First-principles data

## α-cristobalite SiO2(101) with 4.9 single silanols per nm², band of the O-H stretch of weakly hydrogen-bonded OH bonded to Hf and Si (one mode per cell) at the reacting site after the step B-O-H* + Hf(NMe2)4 → B-O-Hf(NMe2)3* + HNMe2 (earlier: BCl3 binds at O-H and loses Cl as HCl, then H2O replaces the grafted group's Cl with OH, releasing HCl (twice)), 1.6 nm² cell
rev-vdW-DF2 results
remark: not checked against measurements; the product may have lower forms
infrared band strength per cell for out-of-plane polarisation: 49 km/mol

## hydroxylated m-HfO2(-111) (2.3 terminal OH and 2.3 μ-OH per nm²), band of the skeletal bend at Mo bonded to five F and two O (mixed with the skeletal bend at Hf bonded to F and six O; the higher in wavenumber of 2 such; one mode per cell) at the reacting site after the step O-H* + MoF6 → O-MoF5* + HF, 1.3 nm² cell
rev-vdW-DF2 results
remark: not checked against measurements; other bonds also changed, which the equation doesn't show; the product may have lower forms; less sure, as it couples to atoms that were held
infrared band strength per cell for out-of-plane polarisation: 8.4 km/mol

## amorphous InGaZnO4 with 6.9 OH/nm², band of the Si-H stretch of SiH2 bonded to N and O (the lower in wavenumber of 2 such; one mode per cell) at the reacting site before the step O-H* + O-SiH2(NHtBu)* → (O)2SiH2* + tBuNH2 (earlier: SiH2(NHtBu)2 binds at O-H and loses NHtBu as tBuNH2), 1.2 nm² cell
PBEsol results
remark: not checked against measurements; one small patch, and a learned potential made the glass; rough, from few k-points
IIR per cell (in-plane, x + y): 20 km/mol

## adsorbate-free Mo(110), band of the symmetric Mo-C stretch of C bonded to three Mo and O (one mode per cell) at the reacting site after the step W(CO)6 → W(CO)5* + CO*, 1.1 nm² cell
rev-vdW-DF2 results
remark: not checked against measurements; the product may have lower forms
infrared band strength per cell for out-of-plane polarisation: 0.0 km/mol